Simulation summary

## amorphous SiO2 surface with an OH density of 4.1 nm⁻², reaction Si(nBu)(OH)3 → C4H11O3Si* + H* (by O-H scission, opening one of the surface's Si-O bonds; Si(nBu)(OH)3 = butyltrihydroxysilane), supercell area 1.45 nm², p_gas = 10 Pa
transition-state theory on HSE06-D3(BJ)//r2SCAN+rVV10 results
remark: r2SCAN+rVV10 missed its lab check on sticking probabilities; one patch of a glass that a learned potential made; the slab has a lower form
Arrhenius parameter Ea for the rate constant from the adsorbed state at 250 °C: 0.87 eV
log10 of the surface reaction rate constant relative to the adsorbed state, k in s⁻¹, T = 250 °C: 5.0
log10 of the backward rate constant (s⁻¹) at 250 °C: 1.7
log10 of the gross forward rate per site in s⁻¹ at 250 °C, not corrected for the reverse reaction: 2.3